DFT results

Calculations on AlZn2SbO6 in R3 with SevenNet-l3i5+D3(BJ) (machine-learned potential) yield a Voigt–Reuss–Hill shear modulus of 94.59 GPa, a Young's modulus E in the Hill approximation of 243.9 GPa, an elastic stiffness constant C11 of 353.5 GPa, an elastic stiffness constant C12 of 152.8 GPa, an elastic stiffness constant C13 of 116.4 GPa and an elastic stiffness constant C33 of 278.0 GPa.